Simulation summary

Within MACE-MPA-0 (machine-learned potential), tetragonal Al4Ru3Ti7 (P4mm, tetragonal) is found to have a K0 of 131 GPa.
CsCl-type AlIr was studied in r²SCAN, where its K0 equals 254 GPa.
tetragonal Ba2AlTaO6 (barium aluminum tantalate) (P4/mmm, tetragonal) was studied in GGA-PBEsol, where its K0 equals 173 GPa.
Experimentally, InAs (Fm-3m) has a bulk modulus of 40.6 GPa (rock-salt, high-pressure phase, extrapolated to zero pressure, EDXD). rock salt indium(III) arsenide was studied in PW91, where its K0 equals 62 GPa.
HfRuC (P-62m) was studied in PET-MAD-S 1.6 (machine-learned potential), where its K0 equals 245 GPa.
In experiments on unstrained NiO (Fm-3m), the bulk modulus is 191 GPa. Within MACE-MPA-0 (machine-learned potential), cubic NiO (nickel(II) oxide) (F-43m, cubic) (fixed ZnO cell) is found to have a K0 of 130 GPa.
In the lab, CdSe (P63mc) shows a bulk modulus of 53 GPa. Within r2SCAN+D3(BJ), wurtzite CdSe (P63mc) is found to have a K0 of 54 GPa.
Within PET-OMat-S (machine-learned potential), ScTiN2 (P-3m1) is found to have a K0 of 227 GPa.